We ran HSE06 on Sc on Ga's site next to interstitial N in wurtzite GaN (space group P63mc) (charge +1, spin 1, about Cs symmetry, nucleus: Sc with 6 N at 2.03 to 2.64 Å, part of the defect, 2.12 Å from the atom with the most spin) (remark: transition-metal guests' couplings missed their lab check) and found that its ⁴⁵Sc hyperfine tensor eigenvalue closest to zero is 16.2 MHz, its principal ⁴⁵Sc hyperfine coupling constant (second largest in magnitude) is 17.5 MHz, its principal ⁴⁵Sc hyperfine coupling constant (largest in magnitude) is 26.2 MHz and its core-polarization contribution to the ⁴⁵Sc isotropic hyperfine coupling constant is -3.37 MHz.